Formula	Case	Theory	Remark	Theoretical mean energy of the Sb s level in the gap (above the valence band edge) [eV]	Theoretical bottom of the Sb s level in the gap (above the valence band edge) [eV]	Theoretical top of the Sb s level in the gap (above the valence band edge) [eV]	Filling of the Sb s level in the gap [%]	Share on Sb of the Sb s level in the gap [%]
Sb-substituted β-Ga₂O₃ (C2/m, Sb on Ga sites, Sb/(Sb+Ga) = 4.17 at.%, 1.6×10²¹ cm⁻³)	periodic array of neutral dopants, site beside 6 O, at the undoped r2SCAN lattice, site symmetry m, no spin-orbit coupling	DFT-r2SCAN	not checked against measurements; another form is close in energy, and other methods may prefer it	2.34	2.07	2.43	100	34
β-Ga2O3 (C2/m) with Sb on 2.5% of the Ga sites (9.5×10²⁰ cm⁻³)	periodic array of neutral dopants, site beside 6 O, at the undoped r2SCAN lattice, site symmetry m, no spin-orbit coupling	DFT-r2SCAN	not checked against measurements	2.27	2.06	2.31	100	34